Simulation summary

MGGAC predicts that the (100) surface plane of Al4InSb5 (I-4m2) (slab thickness = 6.6 Å) has an E_vac − E_CBM of 4.85 eV.

DFT-HSE06 predicts that the (11-20) surface of MgZn4S3Te2 (R3m) (8.0 Å film) has a valence band maximum below the vacuum level of 6.15 eV.

DFT-r2SCAN predicts that the (11-20) surface of CoCuAl5 (R3m) (7.0 Å film) has a work function Φ of 4.19 eV.

r²SCAN+SOC predicts that a neutral Se vacancy in Hg3ZnSe4 (I-42m) (32-atom cell, from the pure elements) (remark: doubtful: it includes the strain energy of another functional's geometry) has an E_form of 1.81 eV.

DFT-PBEsol gives In2PSb (Ima2) an elastic-constant Debye temperature T_D of 227.3 K.

DFT-r2SCAN gives Ba4MgCuGe4O14 (P-4) a largest local spin magnetic moment μ_spin of 0.686 Bohr magnetons and a formation energy referenced to the P-421m phases of Ba2CuGe2O7 and Ba2MgGe2O7 of 0.967 meV per atom.

PET-OMat-S (machine-learned potential) gives MoSi4V (Cmme) an average volume per atom of 13.3 Å³/atom.

EAM (force field) predicts that PtCuAg4 (C2/m) has a bulk elastic modulus of 138 GPa.

HISS gives the (10-10) surface of Sc3Rh4Zn (R-3m) (6.4 Å film) (remark: doubtful: it includes the strain energy of another functional's geometry) a surface energy of 2.10 J/m2.

MACE-MPA-0 (machine-learned potential) gives a neutral Ni vacancy (site 3 of 3) in MnFe5Pd3Ni3 (Cm) (36-atom cell, from the pure elements) an E_form of 1.77 eV.

DFT-r2SCAN predicts that CoGePd (P4/nmm) has a DOS near E_F (about ±0.4 eV) of 0.605 states/eV per atom, a spin polarisation near the Fermi level of -70.19 % and a largest local spin magnetic moment μ_spin of 1.038 Bohr magnetons.

DFT-r2SCAN predicts that Sn_{Zn} in Al3Ca2Ga4Zn (P-4m2) (substituted fraction x = 1/4) has an a of 4.309 Å, a unit cell dimension c of 10.85 Å, an average distance from the dopant site to its 4 nearest neighbors of 2.748 Å and a ΔV/V (per-atom volumes) of 1.964 %.

HSEsol predicts that W_{Zr} in InRhZnZr (F-43m) (substituted fraction x = 1/8) has a DOS near E_F (about ±0.4 eV) of 0.186 states/eV per atom.

DFT-PBEsol predicts that the (010) surface plane of Au6CrPd2 (C2/m) (slab thickness = 7.9 Å) (remark: not the ground state) has a net spin moment of 0.47 μB per atom.

DFT-r2SCAN predicts that v_{Ge}[0] (site 3 of 5) in Ge5SiSn2 (Pmm2) (supercell size: 32 atoms, reference: pure elements) (remark: doubtful) has an E_form of 2.44 eV.

DFT (LDA) gives H_{i}[0] in CNbSnV (P-3m1) (supercell size: 32 atoms, reference: pure elements) (remark: doubtful: it includes the strain energy of another functional's geometry) an E_form of 0.27 eV.

DFT-PBEsol gives ScFeC2 (P4/nmm) an a of 3.309 Å and a unit cell dimension c of 7.240 Å.

DFT-HSE06 gives CuMgO7P2 (C2/c) an average volume per atom of 10.8 Å³/atom.

MACE-MPA-0 (machine-learned potential) gives the (10-11) surface of MnSn (P6/mmm) (7.4 Å film) a surface energy of 1.21 J/m2.

DFT-PBEsol predicts that the (110) surface plane of Sr4Te5Y (I4/m) (slab thickness = 14.5 Å) has a surface energy of 0.52 J/m2.

rev-vdW-DF2 gives v_{Se}[0] (site 1 of 5) in NbS3Se5W3 (Pm) (supercell size: 24 atoms, reference: pure elements) (remark: doubtful: it includes the strain energy of another functional's geometry) an E_form of 2.36 eV.

DFT (LDA) gives Ga4LaRhSi2 (P4/mmm) an enthalpy of formation of -0.55 eV/atom.

DFT-PBEsol predicts that the (0001) surface plane of Mo2Ti3 (R-3m) (slab thickness = 18.3 Å) has a work function Φ of 3.74 eV.

DFT-HSE06 gives Au3Se4V (P-43m) a hole conductivity effective mass (directional harmonic mean) of 0.405 m₀.

PBEsol+D3(BJ) gives Te_{Ga} (site 1 of 2) in hexagonal gallium(III) sulfide (substituted fraction x = 1/12) (remark: doubtful: it includes the strain energy of another functional's geometry) a substitution energy E_sub of 3.01 eV.

r²SCAN+D3(BJ) predicts that an atomically thin sheet of arsenic trioxide (C2) (2-layer-thick film) has an E_vac − E_CBM of 2.10 eV.

r²SCAN+SOC gives a neutral La vacancy (site 2 of 3) in La5Ti2O12 (C2/m) (38-atom cell) a DOS near E_F (about ±0.4 eV) of 0.884 states/eV per atom.

MS-PBEl gives Va_{Au}[0] in AuV (P4/nmm) (V-rich limit, 32-atom supercell) (remark: doubtful: it includes the strain energy of another functional's geometry) an E_form of 1.63 eV.

DFT-r2SCAN gives Ca_{Pt}[0] in Ca2P3Pd2Pt2 (I-4m2) (supercell size: 36 atoms, reference: pure elements) an E_form of 1.11 eV.

DFT-r2SCAN predicts that Co_{Cu} (9-fold site) in Cu8Ni4Sr (I4/mmm) (doped with 12.5% cobalt) has an a of 8.421 Å, a unit cell dimension c of 4.727 Å, an average distance from the dopant site to its 9 nearest neighbors of 2.529 Å and a ΔV/V (per-atom volumes) of -0.071 %.

r²SCAN+D3(BJ) gives a sheet of Cu2MoBr6 (R-3) (1 layer) a net spin moment of 0.22 μB per atom.

DFT-HSE06 predicts that the (010) surface of Ta2NbP (Cmcm) (9.6 Å film) has a calculated band gap of 0.00 eV.